crystal; symmetry; system; theory; remark; CBM depth below vacuum [eV]; experiment
β-Ag₂Te(001) surface; P2₁/c, monoclinic; 15.2 Å film; hybrid DFT (HSE06); -; 4.2; -
wurtzite AlN; P63mc; (10-10) surface, 8.1 Å film; DFT (PBE); -; 3.1; AlN (wurtzite, P63mc): electron affinity = 1.9 eV (298 K)
ordered Mg₀.₄Zn₀.₆Te(010) surface; R3m, rhombohedral; 8.7 Å film; DFT (PBEsol); -; 3.3; -
AuBr; -; free-standing 2D crystal; DFT (PBEsol); -; 3.2; -
3R-MoSe2; R3m; sheet, 4 layers; r²SCAN+D3(BJ); doubtful; 4.0; -
ordered Al₀.₅Ga₀.₅As(010) surface; Cm, monoclinic; 17.9 Å film; HSE06@PBE; -; 3.6; -
W2S3Te; Pmc21; sheet, 1 layer; r²SCAN+D3(BJ); doubtful; 3.3; -
Li₄PH(001) surface; I4₁/a, tetragonal; 15.1 Å film; MS2; -; 1.8; -
NaLiAl2O4; C2/m; (010) surface, 7.1 Å film; DFT (r2SCAN); -; 1.7; -
CoSbO₄(100) surface; I-4m2, tetragonal; 3.9 Å film; DFT (PBE); -; 6.0; -
ordered Cd₀.₅Zn₀.₅Te(11-20) surface; P3m1, trigonal; 9.0 Å film; HSE06@PBE; -; 3.5; -
brookite TiO₂(010) surface; Pbca, orthorhombic; 13.9 Å film; DFT (PBEsol); -; 5.6; TiO2 (phase not stated): electron affinity = 4 eV